compound; case; theory; remark; result
amorphous InGaZnO₄; "Ga atom (bonded to 5 O; 3.36 Å from the defect) at interstitial H (charge -1; as H on metal; nearest metals In at 1.8 Å, In at 1.8 Å, Ga at 2.7 Å, Ga at 3.1 Å and In at 3.2 Å)"; r2SCAN; "such values missed their lab check; a learned potential made the glass; usually not the lowest form at this charge"; "quadrupole interaction constant C_Q of the ⁷¹Ga nucleus 19.7 MHz; EFG asymmetry parameter η 0.36"
amorphous Ga₂O₃; "Ga atom (bonded to 4 O; to 5 O without the defect; 3.10 Å from the defect) at interstitial H (charge -1; as a hydroxyl; nearest metals Ga at 2.0 Å, Ga at 2.5 Å, Ga at 2.5 Å, Ga at 3.1 Å and Ga at 3.7 Å)"; LAK on r²SCAN geometries; "such values missed their lab check; a learned potential made the glass; metals trap two of the electrons, and in HSE06 such forms are almost never as stable as charge +1"; quadrupole interaction constant C_Q of the ⁷¹Ga nucleus 21.6 MHz